Formula; Symmetry; System; experiment; Method; Calculated bandgap energy [eV]
monoclinic CDP; P21/m, No. 11; -; -; LAK; 5.40
N7Nb3Zr4; C2/m, No. 12; -; -; r²SCAN; 0.00
ordered MoS0.5Se1.5; P3m1, No. 156; ε_biax = +2% in the (0001) plane, all other strains zero; -; HSE06@PBE; 0.98
CaHgCl4; -; sheet; -; rSCAN; 3.31
cubic cesium thallium trichloride; Fm-3m, No. 225; -; CsTlCl3 (double perovskite): band gap 2.5 eV (indirect); LDA; 0.38
MgHgZn2O4; P3m1; +4.5% shear strain between [0001] and [1-100]; -; r2SCAN0; 1.91
potassium aluminium molybdate; P-3m1, No. 164; ε_biax = +2.4% in the (0001) plane, all other strains zero; -; HSE06@PBE; 5.63
hexagonal GaInO3; -; -; GaInO3 (β-Ga2O3 type, C2/m): band gap 3.3 eV (approximate); HSE; 3.22